{"compound": "the aqueous conversion of [Ni(C2H6O7P2)(H2O)4] (octahedral, triplet, ligand bound by 2 phosphoryl O, protonated at alcohol O and phosphoryl O ×2) to [Ni(C2H6O7P2)(H2O)5] (octahedral, triplet, ligand bound by 1 phosphoryl O, protonated at alcohol O and phosphoryl O ×2)", "system": "balanced by liquid water; ligand, in any protonation state: 1-hydroxyethane-1,1-diphosphonate", "method": "ωB97M-V/SMD//B3LYP-D4 with no outer waters", "remark": "not checked against measurements", "ΔG° at 25 °C [kJ/mol]": 24.4}
{"compound": "the aqueous conversion of [Cu(CH2N5)2(H2O)3] (square pyramidal, doublet, ligand bound by 2 ring N) to [Cu(CH2N5)2(H2O)4] (octahedral, doublet, ligand bound by 2 ring N)", "system": "balanced by liquid water; ligand, in any protonation state: 5-aminotetrazolate", "method": "PBE0-D3(BJ)/SMD//B3LYP-D4 with no outer waters", "remark": "not checked against measurements", "ΔG° at 25 °C [kJ/mol]": 9.0}
{"compound": "aqueous conversion of [Cu(NH2OH)(OH)(H2O)3]⁺ (square pyramidal, doublet, ligand bound by 1 amine N, protonated at O on N) to [Cu(NH2OH)(OH)(H2O)4]⁺ (octahedral, doublet, ligand bound by 1 amine N, protonated at O on N)", "system": "balanced by liquid water; ligand, in any protonation state: hydroxylamine", "method": "LC-ωPBE-D3(BJ)/SMD//B3LYP-D4 with no outer waters", "remark": "not checked against measurements", "ΔG° at 25 °C [kJ/mol]": 6.8}
{"compound": "aqueous conversion of [MoO3(C2H4NO2)]⁻ (distorted trigonal bipyramidal, singlet, ligand bound by 1 O on N and 1 carbonyl O, protonated at amide N) to [MoO3(C2H4NO2)(H2O)]⁻ (octahedral, singlet, ligand bound by 1 O on N and 1 carbonyl O, protonated at amide N)", "system": "balanced by liquid water; ligand, in any protonation state: acetohydroxamate", "method": "r2SCAN-D4/SMD//B3LYP-D4 with no outer waters", "remark": "not checked against measurements", "ΔG° at 25 °C [kJ/mol]": 12.0}
{"compound": "aqueous conversion of [Cd(CH2N5)(H2O)5]⁺ (distorted octahedral, singlet, ligand bound by 1 ring N) to [Cd(CH2N5)(H2O)5]⁺ (octahedral, singlet, ligand bound by 1 ring N)", "system": "ligand, in any protonation state: 5-aminotetrazolate", "method": "ωB97M-V/SMD//B3LYP-D4 with no outer waters", "remark": "not checked against measurements", "ΔG° at 25 °C [kJ/mol]": -1.2}
{"compound": "aqueous conversion of [Cd(C5H7O2)(H2O)5]⁺ (pentagonal bipyramidal, singlet, ligand bound by 2 carbonyl O) to [Cd(C5H7O2)(H2O)4]⁺ (octahedral, singlet, ligand bound by 2 carbonyl O)", "system": "balanced by liquid water; ligand, in any protonation state: acetylacetonate", "method": "ωB97M-V/SMD//B3LYP-D4 with no outer waters", "remark": "not checked against measurements", "ΔG° at 25 °C [kJ/mol]": -19.8}
{"compound": "aqueous conversion of [Ni(C2O4)2(H2O)2]²⁻ (octahedral, triplet, ligand bound by 4 carboxyl O) to [Ni(C2O4)2(H2O)]²⁻ (square pyramidal, triplet, ligand bound by 4 carboxyl O)", "system": "balanced by liquid water; ligand, in any protonation state: oxalate", "method": "ωB97M-V/SMD//B3LYP-D4 with no outer waters", "remark": "not checked against measurements", "ΔG° at 25 °C [kJ/mol]": 20.0}
{"compound": "aqueous conversion of [Zr(C3H6NO2)(OH)3(H2O)] (distorted octahedral, singlet, ligand bound by 1 amine N and 1 carboxyl O) to [Zr(C3H7NO2)(OH)4(H2O)] (octahedral, singlet, ligand bound by 1 carboxyl O, protonated at amine N)", "system": "balanced by liquid water; ligand, in any protonation state: L-alaninate", "method": "PBE0-D3(BJ)/SMD//B3LYP-D4 with no outer waters", "remark": "not checked against measurements", "ΔG° at 25 °C [kJ/mol]": 19.0}
{"compound": "the aqueous conversion of [La(HO2)3(H2O)3] (roughly tricapped trigonal prismatic, singlet, ligand bound by 3 O and 3 OH, protonated at coordinated O ×3) to [La(HO2)3(H2O)3] (dodecahedral, singlet, ligand bound by 3 O and 2 OH, protonated at O and coordinated O ×2)", "system": "ligand, in any protonation state: peroxide", "method": "r2SCAN-D4/SMD//B3LYP-D4 with no outer waters", "remark": "not checked against measurements", "ΔG° at 25 °C [kJ/mol]": 18.7}
{"compound": "aqueous conversion of [Ge(C4H4O6)(OH)2(H2O)] (trigonal bipyramidal, singlet, ligand bound by 1 alcohol O and 1 carboxyl O, protonated at alcohol O and carboxyl O) to [Ge(C4H4O6)(OH)2] (tetrahedral, singlet, ligand bound by 1 alcohol O and 1 carboxyl O, protonated at alcohol O and carboxyl O)", "system": "balanced by liquid water; ligand, in any protonation state: L-tartrate", "method": "r2SCAN-D4/SMD//B3LYP-D4 with no outer waters", "remark": "not checked against measurements", "ΔG° at 25 °C [kJ/mol]": 18.8}
{"compound": "aqueous conversion of [CdF(H2O)5]⁺ (octahedral, singlet) to [CdF(H2O)6]⁺ (pentagonal bipyramidal, singlet)", "system": "equation balanced using liquid H2O", "method": "PBE0-D3(BJ)/SMD//B3LYP-D4 with no outer waters", "remark": "not checked against measurements", "ΔG° at 25 °C [kJ/mol]": 22.9}
{"compound": "aqueous conversion of [Mg(C6H4O2)(H2O)4] (octahedral, singlet, ligand bound by 2 phenolic O) to [Mg(C6H4O2)(H2O)3] (trigonal bipyramidal, singlet, ligand bound by 2 phenolic O)", "system": "balanced by liquid water; ligand, in any protonation state: catecholate", "method": "r2SCAN-D4/SMD//B3LYP-D4 with no outer waters", "remark": "not checked against measurements", "ΔG° at 25 °C [kJ/mol]": 8.4}
{"compound": "aqueous conversion of [Te(C6H5O7)(OH)4]⁻ (octahedral, singlet, ligand bound by 1 alcohol O and 1 carboxyl O, protonated at carboxyl O) to [TeO(C6H5O7)(OH)2]⁻ (octahedral, singlet, ligand bound by 1 alcohol O and 2 carboxyl O, protonated at carboxyl O)", "system": "balanced by liquid water; ligand, in any protonation state: citrate", "method": "LC-ωPBE-D3(BJ)/SMD//B3LYP-D4 with no outer waters", "remark": "not checked against measurements", "ΔG° at 25 °C [kJ/mol]": -7.3}
{"compound": "aqueous conversion of [Ga(C2H4NO2)(H2O)4]²⁺ (octahedral, singlet, ligand bound by 1 amine N and 1 carboxyl O) to [Ga(C2H5NO2)(OH)(H2O)3]²⁺ (octahedral, singlet, ligand bound by 1 amine N and 1 carboxyl O, protonated at carboxyl O)", "system": "balanced by liquid water; ligand, in any protonation state: glycinate", "method": "ωB97M-V/SMD//B3LYP-D4 with no outer waters", "remark": "not checked against measurements", "ΔG° at 25 °C [kJ/mol]": 20.6}
{"compound": "aqueous conversion of [Hf(C6H5O7)(OH)(H2O)3] (distorted capped trigonal prismatic, singlet, ligand bound by 1 alcohol O and 2 carboxyl O, protonated at carboxyl O) to [Hf(C6H6O7)(OH)2(H2O)2] (pentagonal bipyramidal, singlet, ligand bound by 1 alcohol OH and 2 carboxyl O, protonated at carboxyl O and coordinated alcohol O)", "system": "balanced by liquid water; ligand, in any protonation state: citrate", "method": "ωB97M-V/SMD//B3LYP-D4 with no outer waters", "remark": "not checked against measurements", "ΔG° at 25 °C [kJ/mol]": 9.4}
{"compound": "aqueous conversion of [Ni(CHO2)(H2O)5]⁺ (octahedral, triplet, ligand bound by 1 carboxyl O) to [Ni(CHO2)(H2O)4]⁺ (octahedral, triplet, ligand bound by 2 carboxyl O)", "system": "balanced by liquid water; ligand, in any protonation state: formate", "method": "ωB97M-V/SMD//B3LYP-D4 with no outer waters", "remark": "not checked against measurements", "ΔG° at 25 °C [kJ/mol]": 9.3}
{"compound": "aqueous conversion of [Zn(C2H2N3)(H2O)5]⁺ (octahedral, singlet, ligand bound by 1 ring N) to [Zn(C2H2N3)(H2O)4]⁺ (trigonal bipyramidal, singlet, ligand bound by 1 ring N)", "system": "balanced by liquid water; ligand, in any protonation state: 1,2,3-triazole", "method": "ωB97M-V/SMD//B3LYP-D4 with no outer waters", "remark": "not checked against measurements", "ΔG° at 25 °C [kJ/mol]": 2.5}
{"compound": "aqueous conversion of [Sr(H2PO4)(H2O)7]⁺ (square antiprismatic, singlet, ligand bound by 1 phosphoryl O, protonated at phosphoryl O ×2) to [Sr(H2PO4)(H2O)6]⁺ (capped trigonal prismatic, singlet, ligand bound by 1 phosphoryl O, protonated at phosphoryl O ×2)", "system": "balanced by liquid water; ligand, in any protonation state: phosphate", "method": "LC-ωPBE-D3(BJ)/SMD//B3LYP-D4 with no outer waters", "remark": "not checked against measurements", "ΔG° at 25 °C [kJ/mol]": 0.4}
{"compound": "aqueous conversion of [MoO2(OH)2(H2O)] (distorted trigonal bipyramidal, singlet) to [MoO2(OH)2(H2O)2] (octahedral, singlet)", "system": "equation balanced using liquid H2O", "method": "ωB97M-V/SMD//B3LYP-D4 with no outer waters", "remark": "not checked against measurements", "ΔG° at 25 °C [kJ/mol]": 10.7}
{"compound": "aqueous conversion of [Hf(OH)2(H2O)6]²⁺ (dodecahedral, singlet) to [Hf(OH)2(H2O)4]²⁺ (octahedral, singlet)", "system": "equation balanced using liquid H2O", "method": "LC-ωPBE-D3(BJ)/SMD//B3LYP-D4 with no outer waters", "remark": "not checked against measurements", "ΔG° at 25 °C [kJ/mol]": -21.2}
{"compound": "the aqueous conversion of [Ru(HO2)2(OH)2(H2O)2] (octahedral, triplet, ligand bound by 2 O, protonated at O ×2) to [Ru(HO2)2(OH)2(H2O)2] (octahedral, singlet, ligand bound by 2 O, protonated at O ×2)", "system": "ligand, in any protonation state: peroxide", "method": "ωB97M-V/SMD//B3LYP-D4 with no outer waters", "remark": "not checked against measurements", "ΔG° at 25 °C [kJ/mol]": 8.9}
{"compound": "aqueous conversion of [Ni(NH3)4(H2O)2]²⁺ (octahedral, triplet) to [Ni(NH3)4]²⁺ (square planar, singlet)", "system": "equation balanced using liquid H2O", "method": "PBE0-D3(BJ)/SMD//B3LYP-D4 with no outer waters", "remark": "not checked against measurements", "ΔG° at 25 °C [kJ/mol]": 46.5}
{"compound": "the aqueous conversion of [Zr(H2PO4)(OH)(H2O)6]²⁺ (dodecahedral, singlet, ligand bound by 1 phosphoryl O, protonated at phosphoryl O ×2) to [Zr(HPO4)(H2O)6]²⁺ (dodecahedral, singlet, ligand bound by 2 phosphoryl O, protonated at phosphoryl O)", "system": "balanced by liquid water; ligand, in any protonation state: phosphate", "method": "ωB97M-V/SMD//B3LYP-D4 with no outer waters", "remark": "not checked against measurements", "ΔG° at 25 °C [kJ/mol]": -8.4}
{"compound": "aqueous conversion of [Co(C2H6O7P2)(H2O)4]⁺ (octahedral, singlet, ligand bound by 2 phosphoryl O, protonated at alcohol O and phosphoryl O ×2) to [Co(C2H6O7P2)(H2O)3]⁺ (octahedral, quintet, ligand bound by 1 alcohol O and 2 phosphoryl O, protonated at phosphoryl O ×3)", "system": "balanced by liquid water; ligand, in any protonation state: 1-hydroxyethane-1,1-diphosphonate", "method": "r2SCAN-D4/SMD//B3LYP-D4 with no outer waters", "remark": "not checked against measurements", "ΔG° at 25 °C [kJ/mol]": 31.4}
{"compound": "the aqueous conversion of [Ni(NH2OH)(H2O)5]²⁺ (octahedral, triplet, ligand bound by 1 amine N, protonated at O on N) to [Ni(NH2OH)(H2O)5]²⁺ (octahedral, triplet, ligand bound by 1 O on N, protonated at amine N)", "system": "ligand, in any protonation state: hydroxylamine", "method": "PBE0-D3(BJ)/SMD//B3LYP-D4 with no outer waters", "remark": "not checked against measurements", "ΔG° at 25 °C [kJ/mol]": 7.0}
{"compound": "the aqueous conversion of [Ce(C6H5O2)(H2O)7]²⁺ (capped square antiprismatic, doublet, ligand bound by 1 phenolic O and 1 phenolic OH, protonated at coordinated phenolic O) to [Ce(C6H5O2)(H2O)8]²⁺ (tricapped trigonal prismatic, doublet, ligand bound by 1 phenolic O, protonated at phenolic O)", "system": "balanced by liquid water; ligand, in any protonation state: catecholate", "method": "r2SCAN-D4/SMD//B3LYP-D4 with no outer waters", "remark": "not checked against measurements; Ce's f orbital was held fixed, which can move it by several kJ/mol", "ΔG° at 25 °C [kJ/mol]": 10.0}
{"compound": "aqueous conversion of [Ru(S2O3)(H2O)5]⁺ (octahedral, doublet, ligand bound by 1 S) to [Ru(S2O3)(H2O)4]⁺ (octahedral, doublet, ligand bound by 1 S and 1 sulfuryl O)", "system": "balanced by liquid water; ligand, in any protonation state: thiosulfate", "method": "LC-ωPBE-D3(BJ)/SMD//B3LYP-D4 with no outer waters", "remark": "not checked against measurements", "ΔG° at 25 °C [kJ/mol]": 4.2}
{"compound": "aqueous conversion of [Ni(NO3)2(H2O)4] (octahedral, triplet, ligand bound by 2 O) to [Ni(NO3)2(H2O)3] (octahedral, triplet, ligand bound by 3 O)", "system": "balanced by liquid water; ligand, in any protonation state: nitrate", "method": "PBE0-D3(BJ)/SMD//B3LYP-D4 with no outer waters", "remark": "not checked against measurements", "ΔG° at 25 °C [kJ/mol]": 2.7}
{"compound": "aqueous conversion of [TeCl5]⁻ (distorted square pyramidal, singlet) to [TeCl5(H2O)]⁻ (octahedral, singlet)", "system": "equation balanced using liquid H2O", "method": "r2SCAN-D4/SMD//B3LYP-D4 with no outer waters", "remark": "not checked against measurements", "ΔG° at 25 °C [kJ/mol]": 1.8}
{"compound": "aqueous conversion of [Al(C4H2O4)(H2O)4]⁺ (octahedral, singlet, ligand bound by 2 carboxyl O) to [Al(C4H3O4)(OH)(H2O)4]⁺ (octahedral, singlet, ligand bound by 1 carboxyl O, protonated at carboxyl O)", "system": "balanced by liquid water; ligand, in any protonation state: maleate", "method": "ωB97M-V/SMD//B3LYP-D4 with no outer waters", "remark": "not checked against measurements", "ΔG° at 25 °C [kJ/mol]": 14.0}
{"compound": "aqueous conversion of [TeO2F(OH)3]²⁻ (octahedral, singlet) to [TeO3F(OH)]²⁻ (trigonal bipyramidal, singlet)", "system": "equation balanced using liquid H2O", "method": "LC-ωPBE-D3(BJ)/SMD//B3LYP-D4 with no outer waters", "remark": "not checked against measurements", "ΔG° at 25 °C [kJ/mol]": 0.3}
{"compound": "aqueous conversion of [In(HO2)3(H2O)3] (octahedral, singlet, ligand bound by 3 O, protonated at O ×3) to [In(HO2)3(H2O)2] (trigonal bipyramidal, singlet, ligand bound by 3 O, protonated at O ×3)", "system": "balanced by liquid water; ligand, in any protonation state: peroxide", "method": "ωB97M-V/SMD//B3LYP-D4 with no outer waters", "remark": "not checked against measurements", "ΔG° at 25 °C [kJ/mol]": 6.0}